Simulation summary

rev-vdW-DF2 predicts that SiBr3CH3 adsorbed on Si-terminated Mo3Si(110) (remark: an adsorbed state has a lower form, perhaps behind a barrier) has a minimum adsorbate–surface Br–Mo distance of 2.97 Å, an adsorbate C–H bond length of 1.10 Å, an adsorbate C–Si bond length of 1.85 Å and a largest Si-Br bond length inside the adsorbate of 2.27 Å. rev-vdW-DF2 gives HBr adsorbed on Mo(110) a minimum adsorbate–surface Br–Mo distance of 2.72 Å and an adsorbate Br–H bond length of 1.51 Å.